At the r2SCAN+D4 level, monoclinic Lu4Hf3S12 (space group C2/m, no. 12) shows a magnetic moment of 0.00 μB/atom.
At the HSE06 level, Ca6NiCu5As6 (space group P-62m) shows a magnetic moment of 0.02 μB/atom.
According to r2SCAN, orthorhombic Y4Ga3Te (space group Cmcm, no. 63) (remark: the magnetic order is undecided) has a magnetic moment of 0.11 μB/atom.
At the vdW-DF3-opt2 level, trigonal Ba3SbTe (space group P3m1, no. 156) shows a magnetic moment of 0.00 μB/atom.
At the r2SCAN level, trigonal Ta7V12WS38 (space group P3, no. 143) (remark: the magnetic order is undecided) shows a magnetic moment of 0.40 μB/atom.
At the r2SCAN+rVV10 level, Tc5Ge2As5 (space group P-4n2) shows a magnetic moment of 0.16 μB/atom.
According to r2SCAN+rVV10, Hg2Al4GeSiAs8 (space group Pm) has a magnetic moment of 0.00 μB/atom.
According to r2SCAN, hexagonal ScNiAl (space group P-62m, no. 189) has a magnetic moment of 0.00 μB/atom.
According to r2SCAN+rVV10, trigonal NaLiNb2Te4 (space group P-3m1, no. 164) has a magnetic moment of 0.00 μB/atom.
According to r2SCAN+rVV10, triclinic Ba2CBi (space group P1, no. 1) has a magnetic moment of 0.00 μB/atom.
According to r2SCAN+rVV10, hexagonal CaNi (space group P63/mmc, no. 194) (remark: the magnetic order is undecided) has a magnetic moment of 0.05 μB/atom.
According to HSEsol, monoclinic K8Ba7SnNb8S32 (space group Pm, no. 6) has a magnetic moment of 0.00 μB/atom.
At the r2SCAN level, tetragonal Pd13Be11Ga2 (space group P4/mmm, no. 123) shows a magnetic moment of 0.00 μB/atom.
According to r2SCAN+rVV10, orthorhombic KHf4Si6Te2 (space group Cmmm, no. 65) has a magnetic moment of 0.00 μB/atom.
According to r2SCAN, Ir2As3Te (space group P21) has a magnetic moment of 0.00 μB/atom.
According to r2SCAN, trigonal Na2Ba7Si2S7 (space group P31m, no. 157) has a magnetic moment of 0.00 μB/atom.
At the r2SCAN level, hexagonal Gd2Co2I (space group P63/mmc, no. 194) (remark: the magnetic order is undecided) shows a magnetic moment of 0.00 μB/atom.
According to HSE06, monoclinic La4W6O23F (space group Pc, no. 7) (remark: the magnetic order is undecided) has a magnetic moment of 0.03 μB/atom.
According to r2SCAN, monoclinic YMgSiO4F (space group C2/c, no. 15) has a magnetic moment of 0.00 μB/atom.
According to HSE06+D3, LiCd2AlTe4 (space group I-42m) has a magnetic moment of 0.00 μB/atom.
At the r2SCAN level, hexagonal Mo4N5 (space group P63mc, no. 186) shows a magnetic moment of 0.00 μB/atom.
According to r2SCAN+rVV10, trigonal GdW3(N3)24 (space group P3, no. 143) (remark: the magnetic order is undecided) has a magnetic moment of 0.13 μB/atom.
At the r2SCAN level, rhombohedral CoPdPt (space group R3m, no. 160) shows a magnetic moment of 0.93 μB/atom.
At the r2SCAN level, orthorhombic Zr4SiN2 (space group Cmcm, no. 63) shows a magnetic moment of 0.00 μB/atom.